Simulation summary

Formula & Symmetry & Method & Result \\
\hline
GaY₄PS₂ & P2/m & r²SCAN & nearest neighbours (Y–P) 2.80 Å; nearest neighbours (Y–S) 2.81 Å; nearest neighbours (Y–Ga) 2.83 Å \\
Sn₂Pd₃S₂ & I2₁3 & r²SCAN & nearest neighbours (Pd–S) 2.33 Å; nearest neighbours (Pd–Sn) 2.69 Å \\
Al₅ScY₄ & P4/mmm & r²SCAN & nearest neighbours (Sc–Al) 2.93 Å; nearest neighbours (Y–Al) 3.11 Å \\
Ca₂VP₃O₁₁ & P2₁/c & r2SCAN+U & nearest neighbours (P–O) 1.49 Å; nearest neighbours (V–O) 1.96 Å; nearest neighbours (Ca–O) 2.31 Å \\
ZrIr2Cu & P4/mmm & r²SCAN & nearest neighbours (Ir–Cu) 2.75 Å; nearest neighbours (Zr–Ir) 2.75 Å \\
ZnCuF₄ & Cmmm & r2SCAN+U & nearest neighbours (Cu–F) 1.90 Å; nearest neighbours (Zn–F) 1.96 Å \\
AuMnLaGe₂ & I-4m2 & r²SCAN & nearest neighbours (Ge–Ge) 2.52 Å; nearest neighbours (Au–Ge) 2.61 Å; nearest neighbours (Mn–Ge) 2.61 Å; nearest neighbours (La–Ge) 3.31 Å \\
GaRu₃Ge₂ & P4/mmm & r²SCAN & nearest neighbours (Ru–Ge) 2.56 Å; nearest neighbours (Ru–Ga) 2.63 Å \\
NbCa₇Si₄O₁₇F & Pc & r²SCAN & nearest neighbours (Si–O) 1.60 Å; nearest neighbours (Nb–O) 1.87 Å; nearest neighbours (Ca–O) 2.25 Å; nearest neighbours (Ca–F) 2.31 Å \\
PaSc₂Li₂Se₆ & C2/m & r²SCAN & nearest neighbours (Sc–Se) 2.72 Å; nearest neighbours (Li–Se) 2.75 Å; nearest neighbours (Pa–Se) 2.84 Å \\
V4C2P & Cmcm & r²SCAN & nearest neighbours (V–C) 1.99 Å; nearest neighbours (V–P) 2.32 Å \\
SnAlAgS₄ & I-4 & r²SCAN & nearest neighbours (Al–S) 2.26 Å; nearest neighbours (Sn–S) 2.42 Å; nearest neighbours (Ag–S) 2.56 Å \\
UCe₂Ba₃P₆ & C2/m & r2SCAN+rVV10 & nearest neighbours (U–P) 2.78 Å; nearest neighbours (Ce–P) 2.92 Å; nearest neighbours (Ba–P) 3.23 Å \\
TlZnBe3F9 & P-6c2 & r²SCAN & nearest neighbours (Be–F) 1.53 Å; nearest neighbours (Zn–F) 2.02 Å; nearest neighbours (Tl–F) 2.82 Å \\
Au₂Mg₃Ba & P6/mmm & r²SCAN & nearest neighbours (Mg–Au) 2.84 Å; nearest neighbours (Ba–Au) 3.46 Å \\
AgV2S4 & P3m1 & r2SCAN+rVV10 & nearest neighbours (V–S) 2.34 Å; nearest neighbours (Ag–S) 2.41 Å \\